intermetallic Mg₄NiCu (space group #124), (1 0 1) face, 8.0 Å film by r2SCAN → workfunction 3.75 eV